DFT results

When Sb substituting for Nb (Sb_Nb) in NbC in Fm3̄m, #225 is calculated with RPBE on r2SCAN geometries (remark: not checked against measurements; the ideal crystal is unstable in this method), the solution energy (against bulk Sb and bulk Nb) is 5.86 eV.
When Au substituting for Si (Au_Si) in ZrSi₂ in Cmcm, #63 (lowest of the nonequivalent sites, elemental-reference or zero-vacancy-energy bounds for the rich limits, equilibrium with other compounds disregarded) is calculated with optB86b-vdW on r2SCAN geometries (remark: not checked against measurements), the solution energy (Zr-rich, Au from bulk Au) is -1.11 eV and the solution energy (Si-rich, Au from bulk Au) is -0.11 eV.